DFT results

| Formula | Symmetry | Case | Functional | Result |
|---|---|---|---|---|
| monoclinic IrLa4PdTe2 | #10 | neutral interstitial C atom, simulation box of 32 atoms | DFT-PBEsol | electronic density of states near the Fermi level (within about 0.4 eV) 0.563 states/eV per atom |
| trigonal AlCo2Si2 | #164 | Ru at the Al position, 1 in every 6 substituted | HISS | electronic density of states near the Fermi level (within about 0.4 eV) 0.172 states/eV per atom; DOS spin polarization near EF 10.53 %; total spin moment per cell 5.268 μB; highest spin moment of any atom 1.487 μB |